Calculated properties

We ran ωB97X-D3(BJ) on the gas-phase ligand exchange ReCl5 + SiH3N(CH3)2 → Re(N(CH3)2)Cl4 + SiH3Cl and found that its Re-Cl distance (reacting bond in the first reactant) is 2.29 Å, its Re-Cl Mayer bond order (reacting bond in the first reactant) is 1.04, its Hirshfeld charge on the Re in the first reactant is 0.46 e, its Si-N distance (reacting bond in the second reactant) is 1.72 Å, its Si-N Mayer bond order (reacting bond in the second reactant) is 1.11 and its Hirshfeld charge on the Si in the second reactant is 0.34 e.
We ran ωB97X-D3(BJ) on the gas-phase silylation ReCl5 + SiHCl3 → Re(SiCl3)Cl4 + HCl and found that its Re-Cl distance (reacting bond in the first reactant) is 2.29 Å, its Re-Cl Mayer bond order (reacting bond in the first reactant) is 1.04, its Hirshfeld charge on the Re in the first reactant is 0.46 e, its H-Si distance (reacting bond in the second reactant) is 1.47 Å and its H-Si Mayer bond order (reacting bond in the second reactant) is 0.94.
When the prereaction complex for the ligand exchange ReCl₅(g) + SiH₂Cl₂(g) → ReHCl₄(g) + SiHCl₃(g) (S = 1) is calculated with ωB97X-D3(BJ), the Re-Cl distance (bond that the reaction breaks) is 2.30 Å, the Re-Cl Mayer bond order (bond that the reaction breaks) is 1.00, the Si-H distance (bond that the reaction breaks) is 1.47 Å, the Si-H Mayer bond order (bond that the reaction breaks) is 0.93, the Re-H distance (bond that the reaction forms) is 3.49 Å and the Re-H Mayer bond order (bond that the reaction forms) is 0.00.